Computed values

Within transition-state theory on rev-vdW-DF2//r2SCAN+rVV10 (no better than guessing on published processes), the initial uptake of bis(ethylcyclopentadienyl)ruthenium after the inhibitor pentanenitrile (100 Pa; a full layer wherever it stays) on bare Ru(0001) versus methylated amorphous SiO$_{2}$ (a model of SiOCH), with 2.8 Si-CH$_{3}$ and 1.4 OH per nm² (precursor pressure at the surface 10 Pa) (remark: this method missed its lab check on sticking probabilities; first steps on ideal surfaces, not a film's selectivity; one patch of a glass that a learned potential made; the limits are for a further step that takes 1 s or no time; the slab may have a lower form; this approach missed its lab check on selectivity; uptake on Ru(0001) is rough; uptake on SiOCH may be too high) is found to have a minimum log10 ratio of the uptake rate on Ru(0001) to that on SiOCH at 150 °C of 13.0 and an upper limit of the log10 uptake-rate ratio Ru(0001)/SiOCH at 150 °C of 16.0.